{"compound": "Cu2GaAlO4", "space_group": "P-3m1", "system": "(10-10) surface, 12.6 Å film", "method": "DFT-PBEsol", "surface energy [J/m2]": 0.9}